Computed values

crystal, case, theory, remark, ¹⁷O quadrupolar coupling constant C_Q [MHz]
amorphous InGaZnO4 (cooled at 270 K/ps), "O atom (bonded to 1 In and 3 Zn; 3.37 Å from the defect) at interstitial H (charge -1; as H on metal; nearest metals Zn at 1.7 Å, In at 1.8 Å, Ga at 2.5 Å, Zn at 3.3 Å and Zn at 3.3 Å)", HSE06 on r²SCAN geometries, such values missed their lab check; a learned potential made the glass; usually not the lowest form at this charge, 2.57